Computed values

crystal & space group & method & result \\
\hline
Zn₅Ga₃ intermetallic & #65 & r2SCAN meta-GGA & interband ε_2 at 3 eV 7.7; interband ε_2 at 5 eV 1.3 \\
C₁₅H₁₁NO & #2 & r²SCAN+rVV10 & energy above hull (E_hull) 154 meV atom⁻¹; atomisation energy per atom 5.40 eV per atom; mass per unit volume 1.44 g/cm³ \\
Mg₄IrAg intermetallic & #12 & r2SCAN meta-GGA & shear modulus μ 36.6 GPa; modulus of elasticity 92.5 GPa; Poisson's ratio 0.26; mass per unit volume 6.11 g/cm³; bulk modulus 61.4 GPa; Ranganathan–Ostoja-Starzewski anisotropy index 3.9 \\
Sr₂Rh₅Zn₅ intermetallic & #47 & r2SCAN meta-GGA & atomic volume 17 Å³/atom \\
lithium platinum chromium oxide Li₄PtCrO₆ & #5 & r2SCAN meta-GGA & atomisation energy per atom including spin-orbit effects 4.53 eV per atom \\
BaLaIn₂ intermetallic & #123 & r2SCAN meta-GGA & EFG tensor eigenvalue V_zz for Ba -4.03 ×10²¹ V/m²; Ba-site field-gradient asymmetry parameter 0.00; magnitude of the Ba quadrupole coupling constant 23.0 MHz; highest pure quadrupole resonance frequency of barium 11.5 MHz; EFG tensor eigenvalue V_zz for La 9.72 ×10²¹ V/m²; La-site field-gradient asymmetry parameter 0.00 \\
barium rhodium platinum arsenide Ba₂RhPt₃As₄ & #115 & r2SCAN meta-GGA & interband ε_2 at 3 eV 8.2; interband ε_2 at 5 eV 7.7 \\
C₁₄H₁₆CuN₂O₆ & #14 & r²SCAN+rVV10 & magnitude of the Cu quadrupole coupling constant 81.0 MHz; highest pure quadrupole resonance frequency of copper 40.6 MHz \\
YNiGa₂Al₂ intermetallic & #63 & r2SCAN meta-GGA & occupation n_4p per Ga atom 2.1; gallium 4p band centre (filled states only, Fermi level at zero) -3.40 eV; occupation n_3p per Al atom 2.2; aluminum 3p band centre (filled states only, Fermi level at zero) -3.70 eV \\
La5Mg4In4 & I4/m & r2SCAN meta-GGA & ω_p 2.11 eV; rms electron group velocity at E_F 2.92 ×10⁵ m/s; ρ·λ 35.3 ×10⁻¹⁶ Ω m²; plasma frequency along the direction where it is lowest 1.94 eV; ħω_p (max) 2.42 eV; figure of merit ρλ along the optimal transport axis 27.6 ×10⁻¹⁶ Ω m² \\
NaCuZrSe₂S & #63 & r2SCAN meta-GGA & electron density-of-states effective mass 1.0 m_e; conduction-band effective DOS at 300 K 2.6e+19 per cm³; spacing of the two lowest CBs 0.01 eV; m_h 0.53 m_e; density-of-states mass m_d* for holes 0.91 m_e; 300 K effective density of valence-band states N_V 2.2e+19 per cm³ \\
yttrium tin selenide Y₄SnSe₂ & #63 & r²SCAN+rVV10 & occupation n_4d per Y atom 2.1; yttrium 4d band centre (filled states only, Fermi level at zero) -2.45 eV; occupation n_5s per Sn atom 1.4; tin 5s band centre (filled states only, Fermi level at zero) -7.52 eV; occupation n_5p per Sn atom 3.2; tin 5p band centre (filled states only, Fermi level at zero) -2.08 eV \\
magnesium iridium phosphide Mg₂Ir₃P & #166 & r2SCAN meta-GGA & mean net atomic charge of Mg from Bader analysis 1.64 e; mean net atomic charge of Ir from Bader analysis -1.06 e; mean net atomic charge of P from Bader analysis -0.10 e \\
barium zirconium vanadium oxide Ba₄ZrV₃O₁₂ & #5 & r²SCAN+U & bulk modulus 122 GPa \\
NpAm4O10 & I4/mmm & r2SCAN meta-GGA & interband ε_2 at 3 eV 0.96; interband ε_2 at 5 eV 4.1 \\
magnesium palladium phosphide Mg₅Pd₆P & #65 & r2SCAN meta-GGA & unscreened plasma energy of the conduction electrons 4.99 eV; smallest eigenvalue of the unscreened plasma frequency tensor 4.67 eV; energy of the lowest-lying plasmon 15.37 eV; quasi-static Q_LSPR (−ε_1/ε_2) at 633 nm 0.64; solar absorptance at zero transmittance 34 %; daylight transmission at 10 nm thickness 40 % \\
platinum indium oxide Pt₃InO₆ & #65 & r2SCAN meta-GGA & d_NN(Pt–O) 1.97 angstrom; d_NN(In–O) 2.26 angstrom \\
SrEu₂AsCl₃ & #123 & r²SCAN+rVV10 & d_NN(Eu–As) 2.98 angstrom; d_NN(Eu–Cl) 2.98 angstrom; d_NN(Sr–Cl) 2.98 angstrom \\
Cr₂Rh₆Pd intermetallic & #12 & r2SCAN meta-GGA & Cr magnetic moment 2.89 μ_B; Pd magnetic moment -0.21 μ_B \\
CuCrTaO6 & P42nm & r²SCAN+U & occupation n_2p per O atom 4.9; band center ε_2p − E_VBM of occupied O states -3.23 eV \\
lithium platinum chloride LiPtCl₄ & #15 & r²SCAN+rVV10 & effective hole mass parallel to b 4.6 m_e; hole eff. mass (6° from ab-plane normal) 22 m_e \\
Ra2La(CO3)3F & P21/m & r2SCAN meta-GGA & occupation n_5d per La atom 1.1; band center ε_5d − E_VBM of occupied La states -3.93 eV; occupation n_4f per La atom 0.2; band center ε_4f − E_VBM of occupied La states -2.50 eV; occupation n_2p per C atom 1.4; band center ε_2p − E_VBM of occupied C states -5.93 eV \\
palladium zirconium antimonide Pd₂ZrSb & #194 & r2SCAN meta-GGA & reflectance at 450 nm 47 %; reflectance at 550 nm 45 %; reflectance at 633 nm 48 %; reflectance at 650 nm 48 % \\
nickel sulfide Ni₄S & #114 & r2SCAN meta-GGA & Fermi-level DOS projected onto Ni 3d orbitals (per eV per Ni atom) 0.80; Fermi-level DOS projected onto S 3p orbitals (per eV per S atom) 0.22 \\